{"compound": "PbMgSSe(112̄0) surface", "space_group": "P6̄m2, #187", "system": "6.0 Å thick", "method": "HISS", "ionization potential [eV]": 5.47}
{"compound": "Ag₂BaSiSe₄", "space_group": "I4̄2m, #121", "system": "cadmium substituting for silver (Cd(Ag)), doped with 25% cadmium", "observed": "undoped Ag2BaSiSe4 (tetragonal, I-42m): band gap 1.83 eV", "method": "DFT-HSE06", "calculated max. energy gap near EF [eV]": 0.654, "calculated E_LUMO − E_HOMO [eV]": 0.000}
{"compound": "CaSrBa₂Te₄", "space_group": "P2/m, #10", "system": "bismuth substituting for tellurium (Bi(Te)) (next to 3 Ba, 2 Ca and 1 Sr), 1 out of 16", "method": "DFT-r2SCAN", "cell spin magnetic moment [μB]": 1, "largest local magnetic moment (spin contribution) [μB]": 0.496}
{"compound": "Fe2Sn13", "space_group": "P-1", "system": "(100) surface, 13.6 Å film", "method": "DFT-r2SCAN", "remark": "doubtful: it includes the strain energy of another functional's geometry", "surface energy [J/m^2]": 0.42}